indium aluminum phosphide In2AlP3 in P-3m1, trigonal / DFT (PBEsol) / electron-phonon resistivity at 300 K: 43.5 μΩ-cm
CaScZn4 intermetallic in F-43m, cubic, in the unit cell of CaYZn4 / DFT (PBEsol) / electron-phonon resistivity at 300 K: 23.6 μΩ-cm
niobium cobalt boride NbCo2B4 in Immm, orthorhombic / r2SCAN meta-GGA / electron-phonon resistivity at 300 K: 7.9 μΩ-cm
hafnium zirconium niobium nitride Hf2Zr3NbN6 in P-62m, hexagonal / DFT (PBEsol) / electron-phonon resistivity at 300 K: 17.9 μΩ-cm
Ga3NPAs in P3m1, trigonal / DFT (PBEsol) (remark: doubtful) / electron-phonon resistivity at 300 K: 87.7 μΩ-cm
TiGaAl intermetallic in P4/nmm, tetragonal / r2SCAN meta-GGA / electron-phonon resistivity at 300 K: 31.1 μΩ-cm
Y3AgAl5 intermetallic in P-62m, hexagonal / r2SCAN meta-GGA / electron-phonon resistivity at 300 K: 36.7 μΩ-cm
TiAl3-type NbGa3, [001] axis strained uniaxially by +0.8% / DFT (PBEsol) / electron-phonon resistivity at 300 K: 24.6 μΩ-cm
Nb2Ni2GeSi in P4mm / DFT (PBEsol) / electron-phonon resistivity at 300 K: 27.7 μΩ-cm
ZrVAl2 intermetallic in I4/mmm, tetragonal / r2SCAN meta-GGA / electron-phonon resistivity at 300 K: 18.6 μΩ-cm
WTa intermetallic in Fd-3m, cubic / DFT (PBEsol) (remark: doubtful: two programs disagree under PBEsol) / electron-phonon resistivity at 300 K: 6.2 μΩ-cm
Mg2PtAg intermetallic in Fm-3m, cubic / DFT (PBEsol) / electron-phonon resistivity at 300 K: 4.8 μΩ-cm
HfTaZn2 intermetallic in P4/mmm, tetragonal / DFT (PBEsol) / electron-phonon resistivity at 300 K: 20.8 μΩ-cm
SrMgAgZn intermetallic in R3m, rhombohedral / DFT (PBEsol) / electron-phonon resistivity at 300 K: 13.0 μΩ-cm
CaLuZn in I4mm / DFT (PBEsol) / electron-phonon resistivity at 300 K: 46.9 μΩ-cm
molybdenum ruthenium germanide MoRuGe in P-6m2, hexagonal / r2SCAN meta-GGA / electron-phonon resistivity at 300 K: 14.4 μΩ-cm